| Crystal | Space group | Case | Theory | Remark | Formation energy [eV per atom] | expt. |
|---|---|---|---|---|---|---|
| thorium tin lead sulfide (Th2SnPbS6) | No. 2 | 2/2 superlattice | DFT-r2SCAN | - | -1.57 | - |
| rutile tungsten dioxide | No. 136 | - | DFT-PBEsol | - | -1.97 | WO2 (monoclinic, P21/c): formation enthalpy -589.5 kJ/mol (298 K) |
| Nb2IrPtSi2 | P21/c | 2 + 2 superlattice | PET-OMat-S (machine-learned potential) | - | -0.85 | - |
| titanium zinc nitride (Ti2ZnN) | No. 166 | - | DFT-PBEsol | - | -1.15 | - |
| TaNbV2Cr2 | P-4m2 | 2 + 2 superlattice | DFT-r2SCAN | - | -0.04 | - |
| Cd2TaN3 | Cmc21 | - | PET-OMAD-S (machine-learned potential) | - | -0.34 | - |
| CsAlAsH | No. 156 | - | DFT-HSE06 | - | -0.52 | - |
| intermetallic TaNbCr3Co | No. 13 | 2/2 superlattice | DFT-PBEsol | - | -0.09 | - |
| TiCl2Br2 | No. 13 | - | DFT (LDA) | doubtful: it includes the strain energy of another functional's geometry | -1.65 | - |
| Cs3RbK2Bi2 | P3m1 | - | DFT-r2SCAN | - | -0.51 | - |
| Cu3Sn | I4/mmm | - | DFT-r2SCAN | - | 0.07 | Cu3Sn (ε): formation enthalpy -31 kJ/mol (298 K) |
| Pb3SnSe4 | C2/m | - | LAK | doubtful: it includes the strain energy of another functional's geometry | -0.59 | - |
| CaMnAsH | P4/nmm | - | DFT (LDA) | doubtful: it includes the strain energy of another functional's geometry | -0.72 | - |
| indium niobium vanadium oxide (In2NbVO8) | No. 38 | 1/1 superlattice | DFT-r2SCAN | - | -2.35 | - |
| CrHfCN | No. 119 | 1/1 superlattice | DFT-HSE06 | doubtful: it includes the strain energy of another functional's geometry | -0.79 | - |
| PbSn2S2Se | No. 36 | - | PET-MAD-S 1.6 (machine-learned potential) | - | -0.52 | - |